DFT results

Within r2SCAN, a Zn atom (neighbours O at 1.89, 2.01, 2.07 and 2.14 Å; nearest metal Zn at 2.79 Å; 2.21 Å from the defect) at an O vacancy (charge +1; the missing O was bonded to 2 Ga and 1 Zn; nearest metals Ga at 1.7 Å, Ga at 1.7 Å, Zn at 2.2 Å, Zn at 2.7 Å and Zn at 3.6 Å) in amorphous Ga-Zn oxide (Ga:Zn = 1:2) (remark: a learned potential made the glass; this form is never the stable one in HSE06) is found to have a s-projected atomic spin population (PAW sphere) of -0.001 electrons, a p component of the local spin magnetization in the PAW sphere of 0.002 electrons and a nd↑ − nd↓ in the atom's PAW sphere of 0.007 electrons.
An O atom (neighbours In at 2.11 Å (which has 5 O), Zn at 2.12 Å (4 O), In at 2.17 Å (5 O), In at 2.20 Å (6 O); 2.89 Å from the defect) at an O vacancy (charge +1; the missing O was bonded to 2 In and 2 Zn; nearest metals In at 2.0 Å, Zn at 2.4 Å, In at 2.5 Å, Zn at 2.7 Å and Zn at 2.8 Å) in indium zinc oxide (amorphous, 1 In per 3 Zn) was studied in r2SCAN (remark: a learned potential made the glass; it may ionize in a larger cell; this form is never the stable one in HSE06), where its s-projected atomic spin population (PAW sphere) equals 0.007 electrons and its p component of the local spin magnetization in the PAW sphere equals 0.049 electrons.